Simulation summary

Within DFT-HSE06, the (010) facet of LiBS2O8 (space group Pc) (outermost layer half a layer of O, subsurface O, O, O, S, B, Li, O, S, 2 O, O, O, 2 O, S, O, Li, B, S, O, O, O, 2 O and O, from the bulk band edges) is found to have an E_vac − E_VBM of 10.38 eV.

Within DFT-r2SCAN, the (10-1) facet of SrCa(O2)2 (space group C2) (outermost layer 2 O, subsurface SrCa) is found to have a surface energy per unit area of 0.51 J m⁻².

Within DFT-r2SCAN, the (110) facet of niobium monoxide (space group Pm-3m) (outermost layer half a layer of Nb2O2, subsurface NbO) is found to have a Δz of surface Nb (positive away from the slab center) of -0.29 angstrom and a Δz of surface O (positive away from the slab center) of 0.08 angstrom.

The (20-1) facet of Y2IrGe2 (space group C2/m) (outermost layer Y, subsurface YGe) was studied in DFT-r2SCAN, where its surface energy per unit area equals 1.00 J m⁻².